Simulation summary

Calculations on PtPd2Cu in Cmcm with HSE12s yield a density of states within about 0.2 eV of the Fermi level of 0.972 states/eV per atom.